formula	space group	system	theory	net magnetic moment [μB/atom]
VSi4C5	R3m, #160	-	r²SCAN	0.10
Mg2ZrMnN4	P2/m, #10	on the lattice of Mg2ZrTiN4	PBEsol	0.37
MoCrSb4	Cm, #8	+2.4% biaxial strain in the (001) plane, other dimensions held	PBEsol	0.00
FeCo2Pd	P4/mmm, #123	-	r²SCAN-L	1.63
CdVF6	Fm-3m, #225	spins ferromagnetic	PBEsol	0.12
EuNi4Sb2	I4/mcm, #140	-	r²SCAN	1.01
Co2PtPd	Pmmm, #47	-	SOGGA	1.10
Co5Pd4Ni	P3m1, #156	-	MS-B86bl	1.14
KNp2Te6	Immm, #71	-	r²SCAN	0.78
U2Cu4P5	I4/mmm, #139	-	PBEsol	0.25
Zr2VFe3	R-3m	spins 120° order	BLYP	0.00
MnCu4Hg5	P4/mmm, #123	-	r²SCAN+SOC	0.41